{"formula": "zirconium niobium nitride ZrNb2N3", "sg": "P-3m1", "case": "at the lattice parameters of TiNb2N3", "xc": "PBEsol", "density of states within about 0.2 eV of the Fermi level [states/eV per atom]": 0.381}
{"formula": "NbW", "sg": "Cmmm", "xc": "revPBE", "density of states within about 0.2 eV of the Fermi level [states/eV per atom]": 0.675}
{"formula": "CoAu2Cu", "sg": "C2/m", "case": "at 6 GPa", "xc": "PBEsol", "density of states within about 0.2 eV of the Fermi level [states/eV per atom]": 0.995, "spin polarisation near the Fermi level [%]": -71.63, "largest spin moment on one atom [μB]": 1.662}
{"formula": "gold copper bismuth antimonide Au2Cu2BiSb", "sg": "I4mm", "xc": "PBEsol", "density of states within about 0.2 eV of the Fermi level [states/eV per atom]": 0.411, "Drude plasma energy (mean over directions) [eV]": 6.919, "Drude plasma energy (in the basal plane) [eV]": 7.232, "Drude plasma energy (along c) [eV]": 6.246, "resistivity times mean free path, ρλ (mean over directions) [10⁻¹⁶ Ω m²]": 9.894, "resistivity times mean free path, ρλ (in the basal plane) [10⁻¹⁶ Ω m²]": 9.519}
{"formula": "fcc Ag", "case": "+3% uniaxial strain parallel to [110]", "xc": "SCC-DFTB (tight binding)", "density of states within about 0.2 eV of the Fermi level [states/eV per atom]": 0.338, "mean Fermi velocity [10⁵ m/s]": 11.64, "energy relative to the unstrained cell [meV/atom]": -1.800, "uniaxial stress, positive in tension [GPa]": -0.044}
{"formula": "molybdenum rhenium selenide MoReSe4", "case": "2D sheet, strained +1% along both in-plane axes", "xc": "PBEsol", "density of states within about 0.2 eV of the Fermi level [states/eV per atom]": 0.457, "energy relative to the unstrained cell [meV/atom]": 2.115, "mean in-plane stress, positive in tension [N/m]": 1.098}
{"formula": "lanthanum cobalt copper silicide LaCoCuSi2", "sg": "I-4m2", "xc": "r2SCAN", "density of states within about 0.2 eV of the Fermi level [states/eV per atom]": 0.477, "spin polarisation near the Fermi level [%]": -29.94, "largest spin moment on one atom [μB]": 1.377}
{"formula": "Pb2SbAuTe5", "sg": "P3m1", "xc": "PBE", "density of states within about 0.2 eV of the Fermi level [states/eV per atom]": 0.637}
{"formula": "hafnium aluminum carbide Hf5Al2C3", "sg": "R-3m", "case": "at the lattice parameters of Ti5Al2C3", "xc": "PBEsol", "density of states within about 0.2 eV of the Fermi level [states/eV per atom]": 0.307}
{"formula": "CaLa2Zr", "sg": "P-3m1", "xc": "PBE", "density of states within about 0.2 eV of the Fermi level [states/eV per atom]": 1.281, "mean Fermi velocity [10⁵ m/s]": 2.575}
{"formula": "YSc intermetallic", "sg": "P-6m2", "case": "under biaxial strain of +2.4% in the (0001) plane", "xc": "SCAN", "density of states within about 0.2 eV of the Fermi level [states/eV per atom]": 1.918, "mean Fermi velocity [10⁵ m/s]": 2.492, "energy relative to the unstrained cell [meV/atom]": 9.110, "mean in-plane stress, positive in tension [GPa]": 2.344}
{"formula": "cobalt silicide Co2Si", "sg": "P6_3/mmc", "case": "at the lattice parameters of Pd2Si", "xc": "PBEsol", "density of states within about 0.2 eV of the Fermi level [states/eV per atom]": 1.827, "spin polarisation near the Fermi level [%]": -62.31, "largest spin moment on one atom [μB]": 1.334}